Simulation summary

Task: estimate the r2SCAN+D3(BJ) result for Sn3PtS5Te3 in Cm.
Answer: density of states within about 0.4 eV of the Fermi energy 0.172 states/eV per atom

Q: What does LDA give for GaCu2Au6 in C2/m?
A: The density of states within about 0.4 eV of the Fermi energy is 0.288 states/eV per atom.

Q: What does r2SCAN give for Co2Pt in Pnma?
A: The density of states within about 0.4 eV of the Fermi energy is 0.814 states/eV per atom, the spin polarization near E_F is -70.86 % and the maximum site-projected spin moment is 2.115 Bohr magnetons.

Q: What does OFR2 give for AgLa4Mg3 in P4/mmm?
A: The density of states within about 0.4 eV of the Fermi energy is 1.065 states/eV per atom.

Task: estimate the HSE12 result for Zn on the Pt site (ZnPt) in Al2PtIrMg4 in P-6m2 (substituted fraction x = 1/4) (remark: doubtful).
Answer: density of states within about 0.4 eV of the Fermi energy 0.256 states/eV per atom

Q: What does PBEsol give for Al on the Zn site (AlZn) in Zn2Pt7Ca3 in C2/m (substituted fraction x = 1/6)?
A: The density of states within about 0.4 eV of the Fermi energy is 0.498 states/eV per atom.

Task: estimate the rVV10 result for Se on the S site (SeS) (site 2 of 8) in ZrHf4S8Te2 in P3m1 (substituted fraction x = 1/24).
Answer: density of states within about 0.4 eV of the Fermi energy 0.253 states/eV per atom

Q: What does HSE12s+SOC give for W on the Zr site (WZr) in Bi2FeZr3Sc3 in P-62m (x_W = 16.7%) (remark: doubtful: the cells may differ in a second way, such as a distortion that only some of them made, so their differences needn't come from the stated change)?
A: The density of states within about 0.4 eV of the Fermi energy is 0.587 states/eV per atom.

Task: estimate the HISS result for GaIr2Ti in P4/mmm.
Answer: density of states within about 0.4 eV of the Fermi energy 0.264 states/eV per atom

Q: What does SG4 give for a neutral Rh interstitial (Rh_{i}) in Al3Rh2 in P-3m1 (30 atoms/cell)?
A: The density of states within about 0.4 eV of the Fermi energy is 0.396 states/eV per atom.

Task: estimate the vdW-DF3-opt2 result for Ca2Mg3Ag in P63/mmc.
Answer: density of states within about 0.4 eV of the Fermi energy 0.633 states/eV per atom

Q: What does TM give for Hf substituting for Ti in Ti2AlC MAX phase in P63/mmc (1 in 16)?
A: The density of states within about 0.4 eV of the Fermi energy is 0.382 states/eV per atom.